Computed values

orthorhombic NbTaRb2O6 (Imm2), lattice parameters set to K2TaNbO6 values by r2SCAN (remark: doubtful) => direction-averaged hole mass m_h (harmonic mean) 1.429 m₀
low quartz (silicon dioxide) by PBEsol (remark: doubtful) => direction-averaged hole mass m_h (harmonic mean) 3.308 m₀
CdHgS2 (Pna21), +1.5% biaxial strain in the (001) plane by r2SCAN => direction-averaged hole mass m_h (harmonic mean) 0.228 m₀, energy difference ΔE with respect to the unstrained lattice 3.275 meV per atom, mean in-plane stress (negative in compression) 1.356 GPa
B8 magnesium telluride, +0.5% [1-100] uniaxial strain by LDA => direction-averaged hole mass m_h (harmonic mean) 0.277 m₀, energy difference ΔE with respect to the unstrained lattice 0.124 meV per atom, uniaxial stress σ (positive in tension) 0.309 GPa
tetragonal Sn2LaKO6 (P4/mmm), +2.4% axial strain along [100] at fixed cross-section by vdW-DF-cx (remark: doubtful) => direction-averaged hole mass m_h (harmonic mean) 1.880 m₀
orthorhombic KCNS by PBEsol (remark: doubtful) => direction-averaged hole mass m_h (harmonic mean) 1.402 m₀
rhombohedral InZnPSe (R3m) by PBEsol => direction-averaged hole mass m_h (harmonic mean) 0.163 m₀
tetragonal GaBN2 (P-4m2), +2% axial strain along [110] at fixed cross-section by PBEsol (remark: doubtful: the result may have an error that comes from the set-up or the analysis) => direction-averaged hole mass m_h (harmonic mean) 0.550 m₀
monoclinic C6H6S6 (P21/c), pressurized to 6 GPa by r2SCAN+D3(BJ) (remark: doubtful) => direction-averaged hole mass m_h (harmonic mean) 1.831 m₀
chalcopyrite cadmium silicon phosphide, -1.6% [110] uniaxial strain by vdW-DF-cx => direction-averaged hole mass m_h (harmonic mean) 0.279 m₀ [experiment: unstrained CdSiP2 (chalcopyrite, I-42d): hole mass = 0.7 m_e]
monoclinic ordered GeSe0.75Te0.25 (Pm) by LDA => direction-averaged hole mass m_h (harmonic mean) 0.369 m₀
rhombohedral SnLiNaTeO6 (R3) by WC (remark: doubtful) => direction-averaged hole mass m_h (harmonic mean) 5.324 m₀